Simulation summary

When a surface Mo atom (bonded to 10 Mo, and to Cl and Al of the adsorbate; 0.1 Å above the adsorbate-free surface's top heavy atom) beside reacted AlMe2Cl (split into C2H6Al (on Mo) and Cl (on Mo)) on clean (110) surface of molybdenum (θ = 0.89 nm⁻²) is calculated with PBEsol ΔSCF on r²SCAN+rVV10 geometries (remark: its lab check passed, but had no case like this; other products may be lower), the EB(Mo 3d5/2) (EF = 0, calibrated to one experimental line) is 227.78 eV and the Mo 3d5/2 binding energy shift relative to the substrate peak is -0.12 eV.
We ran HSE06 ΔSCF on r²SCAN+rVV10 geometries on an Al atom (bonded to 3 Cl, and to O of the surface) of intact adsorbed AlCl3 on hydroxylated alpha-phase Al2O3 (0001) with 15.3 × 10¹⁴ bridging OH groups per cm² (θ = 0.73 nm⁻²) (remark: not checked against measurements) and found that its XPS chemical shift of Al 2p3/2 vs. Al bonded to 3 Cl in AlCl3(g) is -3.07 eV.
We ran LAK ΔSCF on r²SCAN geometries on an O atom (neighbours Ga at 1.85 Å (which has 4 O), Ga at 1.88 Å (4 O), Ga at 1.92 Å (4 O); 2.38 Å from the defect) at an O vacancy (charge +2; the missing O was bonded to 3 Ga; nearest metals Ga at 2.4 Å, Ga at 2.4 Å, Ga at 3.0 Å, Ga at 3.2 Å and Ga at 3.5 Å) in amorphous Ga2O3 (remark: not checked against measurements; a learned potential made the glass; includes a lasting rearrangement of the glass; without the cell's charged background, about 0.2 eV higher per unit of positive charge) and found that its O 1s XPS binding energy shift vs. the mean over O atoms in the defect-free film is 0.73 eV.
When FeB-type zirconium monosilicide (r2SCAN-optimized geometry with lattice parameters b < c < a) is calculated with r²SCAN with spin–orbit coupling, the ρλ along the a axis at constant λ is 31.5 ×10⁻¹⁶ Ω m², the ρ₀λ product along b (constant mean free path approximation) is 30.9 ×10⁻¹⁶ Ω m², the ρλ along the c axis at constant λ is 33.5 ×10⁻¹⁶ Ω m² and the ρλ product (constant mean free path, from the direction-averaged conductivity) is 32.0 ×10⁻¹⁶ Ω m².
We ran ωB97M-V//ωB97X-D3(BJ) on gaseous MoF3(NH2) (name: amidotrifluoromolybdenum) (remark: the singlet is spin-contaminated, so the true gap may differ much) and found that its S–T gap E_singlet − E_triplet (without ZPVE) is 0.17 eV.
We ran r²SCAN on an In atom (neighbours O at 2.10, 2.13, 2.15, 2.16 and 2.18 Å; nearest metal Ga at 2.99 Å; 3.16 Å from the defect) at interstitial H (charge 0; as H on metal; nearest metals Zn at 1.7 Å, Zn at 1.7 Å, Ga at 2.7 Å, Zn at 3.1 Å and In at 3.2 Å) in amorphous oxide with a metal composition of In:Ga:Zn = 1:1:2 (remark: a learned potential made the glass; the structure isn't a minimum in HSE06; this form is never the stable one in HSE06) and found that its l = 0 component of the spin population in the atom's PAW augmentation sphere is -0.002 electrons, its α minus β p-electron population in the atom's PAW sphere is -0.003 electrons and its local d spin magnetization in the PAW sphere is 0.001 electrons.
When Sn at the coherent Cu(111)–2 ML h-BN interface (one solute atom per 0.66 nm², with BN strained 0.7% and 0.7% to fit a 1:1 surface-cell match at 0° rotation) is calculated with RPBE+D4 (remark: the same calculation in r2SCAN missed its lab check; an idealized interface, with no sites tried inside the BN; includes a transfer of charge that parted faces wouldn't have), the Rice-Wang strengthening energy per solute atom (positive = strengthening, negative = embrittling), solute remaining on the BN surface is 3.29 eV.
When CO adsorbed on amorphous SiO2 with 2.1 OSiMe3 and 2.1 OH per nm² (not dissociated, surface concentration 0.69E14 cm-2) is calculated with ωB97M-V//r²SCAN+rVV10 (remark: not checked against measurements; one small patch, and a learned potential made the glass; the surface is metastable, as it has a lower form; at best metastable, as a reacted form is lower in r2SCAN+rVV10), the E_slab+ads − E_slab − E_ads,free is -0.22 eV.
When an isolated pair of neutral Zr and Nb atoms (lowest electronic state found, spin-unrestricted) is calculated with scalar-relativistic PBE0 (remark: unlike r2SCAN's), the difference between the numbers of majority- and minority-spin electrons at 0.35 Å is 3 and the difference between the numbers of majority- and minority-spin electrons at 1.8 Å is 3.
When a complex of a hydrogen interstitial defect and an arsenic vacancy in CuAu-I ordered InGaAs2 (In and Ga in alternate (001) planes (the real alloy is mostly random), charge 0, atom: In with 3 As at 2.67 to 2.78 Å and 1 In at 2.97 Å, 2.2 Å from the defect) is calculated with r²SCAN (remark: the vacancy's electrons may be shared out unevenly), the ground-state q_Bader(In) is 0.55 e and the Bader charge difference Δq of In (defective minus pristine crystal) is -0.16 e.
When an O atom (bonded to 2 In and 1 Ga; 2.96 Å from the defect) at interstitial H (charge -1; as a hydroxyl; nearest metals In at 2.5 Å, In at 2.6 Å, In at 2.6 Å, Ga at 2.9 Å and In at 3.0 Å) in amorphous oxide with a metal composition of In:Ga:Zn = 1:2:1 is calculated with r²SCAN (remark: such values missed their lab check; a learned potential made the glass; it may ionize in a larger cell; metals trap two of the electrons, and in HSE06 such forms are almost never as stable as charge +1; includes a lasting rearrangement of the glass; the sign means little, as η is near 1), the ¹⁷O QCC (C_Q) is 4.21 MHz and the quadrupole asymmetry parameter η is 0.95.
When the reaction FeF(CO)4(g) + e⁻ → Fe(CO)4⁺(g) + F(g) + 2e⁻ is calculated with B2GP-PLYP-D3(BJ)//ωB97X-D3(BJ) (remark: not checked against measurements; a ground state's spin is unsure), the thermochemical threshold at 0 K is 11.32 eV.
When a substitutional carbon impurity at the hafnium site in baddeleyite-type hafnia (charge -4, C relaxed off the site, like an interstitial beside a vacancy, no free-carrier scattering, 1e20 defects/cm³, axes a < b < c) is calculated with HSE06 (partly with r²SCAN force constants) + T-matrix and Boltzmann transport (remark: the same calculation in r2SCAN missed its lab check on dopants that give free carriers; the defect's scattering is probably a little low; the host's anharmonic force constants fit less well than usual), the κph (∥ a, 300 K) is 8.81 W m-1 K-1, the phonon thermal conductivity in the b direction at 300 K is 9.07 W m-1 K-1 and the lattice contribution to the thermal conductivity normal to both the a and b axes at 300 K is 7.73 W m-1 K-1.
We ran PBEsol + Landauer transport on Co solute at the Cu Σ5(310)[001] STGB (fcc) (substitutional (Cu replaced), solute loading 2.47 atoms per nm²) (remark: the same calculation in r2SCAN missed its lab check on pure metals' clean boundaries; the functionals differ widely on the added resistance; what a magnetic solute adds depends strongly on the functional; may not be converged) and found that its ΔRA relative to the clean boundary is 0.176 fΩ m², its RA product is 0.327 fΩ m², its average electron reflection coefficient is 27.3 % and its area-normalised Landauer conductance, G/A is 0.8337 ×10¹⁵ S/m².
We ran DD-PBE0 on HSE06 geometries on a complex of a silicon vacancy and a substitutional boron atom in silicon (charge -1, spin 1, about C3v symmetry, nucleus: Si with 3 Si at 2.36 to 2.37 Å, with the most spin, mean of 3 alike) (remark: the isotropic part lacks core polarization) and found that its isotropic hyperfine constant a(²⁹Si) is -221 MHz and its anisotropic ²⁹Si hyperfine constant b (A∥ = a + 2b) is -17.3 MHz.
When tetragonal Li-Pd-Tl compound LiPd2Tl in I4/mmm, No. 139 is calculated with RPBE + Boltzmann transport with electron-phonon scattering (remark: the same calculation in r2SCAN missed its lab check on Hall coefficients for a constant mean free path; so anisotropic that a polycrystal's value can lie far from the mean), the ordinary Hall effect (OHE) coefficient in a weak a-axis magnetic field at 295 K (negative for electrons) is -1.09 ×10⁻¹⁰ m³/C, the 295 K low-field ordinary Hall coefficient (B along c, electrons negative, holes positive) is 0.808 ×10⁻¹⁰ m³/C, the directional mean of the ordinary Hall coefficient for ωcτ ≪ 1 at 295 K (RH < 0 for electrons) is -0.455 ×10⁻¹⁰ m³/C and the phonon-limited Hall mobility at 295 K from direction-averaged transport coefficients is 7.7 cm2/V·s.